We ran DFT (r2SCAN) on an O vacancy near the interface of monoclinic HfO2(001) on amorphous SiO2 (d = 3.4 Å from interface 1 into a-SiO2, local coordination 2 × Si) (remark: one site in one model; one charge is only metastable; the same calculation in HSE06 missed its lab check) and found that its transition level above valence band of monoclinic HfO2 (0/-1) is 5.08 eV, its transition level above valence band of monoclinic HfO2 (0/-2) is 5.05 eV and its transition level above valence band of monoclinic HfO2 (-1/-2) is 5.01 eV.